Computed values

monoclinic yttrium ruthenium telluride (Y₃RuTe₂) (C2/m, monoclinic); r2SCAN; ρ 6.21 g/cc; energy above the lowest-energy combination of other phases 96 meV atom⁻¹; cohesive energy per atom 4.96 eV atom⁻¹; DOS at the Fermi level 0.59 per eV per atom
monoclinic Co-Ni-Pt compound CoNi₃Pt₂ (C2/m, monoclinic); r2SCAN; ρ 13.83 g/cc; energy above the lowest-energy combination of other phases 93 meV atom⁻¹; cohesive energy per atom 5.03 eV atom⁻¹; DOS at the Fermi level 0.90 per eV per atom
Rb2SiBr4 (P21/m); r2SCAN; ρ 3.39 g/cc; energy above the lowest-energy combination of other phases 139 meV atom⁻¹; cohesive energy per atom 2.97 eV atom⁻¹
orthorhombic Mg-Co compound MgCo₃ (Cmcm, orthorhombic); r2SCAN; ρ 6.42 g/cc; energy above the lowest-energy combination of other phases 227 meV atom⁻¹; cohesive energy per atom 3.75 eV atom⁻¹; DOS at the Fermi level 0.65 per eV per atom
Ta3SiN (Cmcm); r2SCAN; ρ 14.00 g/cc; energy above the lowest-energy combination of other phases 84 meV atom⁻¹; cohesive energy per atom 7.51 eV atom⁻¹; DOS at the Fermi level 0.33 per eV per atom
CuTi11O24 (Immm); r2SCAN+U; ρ 4.31 g/cc; energy above the lowest-energy combination of other phases 48 meV atom⁻¹; DOS at the Fermi level 0.15 per eV per atom
YScRh2Te2 (Pmn21); r2SCAN+rVV10; ρ 8.15 g/cc; energy above the lowest-energy combination of other phases 194 meV atom⁻¹; cohesive energy per atom 5.23 eV atom⁻¹; DOS at the Fermi level 0.19 per eV per atom
monoclinic ordered Hf₀.₅Ti₀.₅O₂ (P2/c, monoclinic); r2SCAN; ρ 7.26 g/cc; energy above the lowest-energy combination of other phases 19 meV atom⁻¹; cohesive energy per atom 7.28 eV atom⁻¹; vs experiment: Hf0.5Ti0.5O2 (Pbcn): density 7.21 g/cm³
triclinic BiGaHf₂Ti₄O₁₆ (P1̄, triclinic); r2SCAN+rVV10; ρ 7.02 g/cc; energy above the lowest-energy combination of other phases 31 meV atom⁻¹; cohesive energy per atom 6.51 eV atom⁻¹
orthorhombic plumbous oxide (Cmcm, orthorhombic); r2SCAN+rVV10; ρ 8.15 g/cc; energy above the lowest-energy combination of other phases 41 meV atom⁻¹; cohesive energy per atom 4.21 eV atom⁻¹; vs experiment: PbO (phase not stated): density 9.5 g/cm³ (given as specific gravity), cohesive energy 662 kJ/mol (heats of formation)
orthorhombic cesium hafnium sulfide (Cs₂HfS₄) (Cmcm, orthorhombic); r2SCAN+rVV10; ρ 4.49 g/cc; energy above the lowest-energy combination of other phases 37 meV atom⁻¹; cohesive energy per atom 4.45 eV atom⁻¹
orthorhombic lutetium nickel oxide (Lu₂Ni₂O₇) (Imma, orthorhombic); r2SCAN+U; ρ 8.47 g/cc; energy above the lowest-energy combination of other phases 98 meV atom⁻¹
tetragonal hafnium niobium antimonide (HfNbSb) (I4/mmm, tetragonal); r2SCAN; ρ 10.42 g/cc; cohesive energy per atom 5.60 eV atom⁻¹; DOS at the Fermi level 0.51 per eV per atom
monoclinic lead mercury ruthenium oxide (Pb₃HgRu₄O₁₄) (C2, monoclinic); r2SCAN; ρ 8.65 g/cc; energy above the lowest-energy combination of other phases 17 meV atom⁻¹; cohesive energy per atom 4.48 eV atom⁻¹; DOS at the Fermi level 0.15 per eV per atom
monoclinic Ga(SO₄)F (C2/c, monoclinic); r2SCAN+rVV10; ρ 3.86 g/cc; energy above the lowest-energy combination of other phases -13 meV atom⁻¹; cohesive energy per atom 4.55 eV atom⁻¹
monoclinic CaSc₇V₇O₂₈(SO₄) (Cm, monoclinic); HSE06; ρ 3.69 g/cc; energy above the lowest-energy combination of other phases 17 meV atom⁻¹